First-principles data

crystal; space group; system; functional; adsorption energy of H by RPBE [eV]
Ru₂SnTe; Pmn2₁; (0 1 1) face; RPBE; -0.29